Calculated properties

- orthorhombic YFe₅B₂ (Immm): r²SCAN with spin–orbit coupling magnetic anisotropy constant 0.074 MJ/m³, magnetic anisotropy energy 0.0087 meV per magnetic atom, magnetic anisotropy field 0.14 T, magnetic hardness parameter 0.23, bound on the energy product 131 kJ/m³
- tetragonal Nb₆VFe (I4/mmm): DFT (r2SCAN) Curie Weiss temperature 71 K
- orthorhombic Fe₅Ni (Cmmm): r²SCAN with spin–orbit coupling magnetic anisotropy field 0.17 T
- tetragonal silver indium ditelluride (I4̄2d), structure relaxed with r2SCAN+rVV10: G₀W₀@r²SCAN, plus r²SCAN's shift by spin-orbit coupling computed band gap 0.93 eV [lab value: band gap 0.96 eV (chalcopyrite)]
- Ba5Pt2Zn5 (C2/m): DFT (r2SCAN) field gradient Vzz (Pt) 18.4 ×10²¹ V/m², field gradient's asymmetry (Pt) 0.10
- tetragonal Ca₃Ag₂Au (P4/mmm): DFT (r2SCAN) field gradient Vzz (Au) -0.37 ×10²¹ V/m², field gradient's asymmetry (Au) 0.00, quadrupole coupling size (Au) 4.89 MHz, highest NQR line (Au) 2.44 MHz
- orthorhombic MnPS (Pmn2₁): r²SCAN with spin–orbit coupling orbital moments (spins along c, Mn) 0.007 μB, orbital moments (spins along a, Mn) 0.006 μB
- YMgAu2Ga2 (P-3m1), 197Au Mössbauer spectrum: DFT (r2SCAN) quadrupole splitting (Au) 2.40 mm/s, field gradient Vzz (Au) 22.6 ×10²¹ V/m², field gradient's asymmetry (Au) 0.00